DFT results

Sr$_{2}$AgAl (P2$_{1}$/m) | PET-OMat-S (machine-learned potential) (remark: doubtful: it relaxed to a cell whose proportions differ from the given one's by over 8%) | isotropic shear modulus μ (Hill approximation) 9.26 GPa | aggregate Young's modulus Y (VRH) 24.89 GPa | Poisson's ratio (Voigt–Reuss–Hill average) 0.344 | longitudinal wave speed c$_{L}$ in a polycrystal 3.171 km/s | speed of sound (shear waves, polycrystal) 1.547 km/s | θ$_{D}$ from the mean sound velocity 160.9 K